How well do first-principles methods describe Na2S2O6·2H2O (Pnma)?

Formation energy: calculated: r2SCAN -1.465 eV/atom | measured: -542.5 kcal/mol for Na2S2O6(H2O)2, or -1.47 eV/atom (formation enthalpy, 298 K)
Density: calculated: r2SCAN 2.22 g/cm³ | measured: 2.189 g/cm³; 2.18 g/cm³; 2.19 g/cm³